Calculated properties

crystal & system & functional & remark & segregation energy at the preferred site with respect to the substitutional position in bulk W (negative = exothermic) [eV] \\
\hline
F at the Σ9 symmetric tilt boundary with GB plane (114) and tilt axis [1$\bar{1}$0] in bcc W & solute coverage of one atom per 0.85 nm² & r²SCAN & this method missed its lab check & -3.48 \\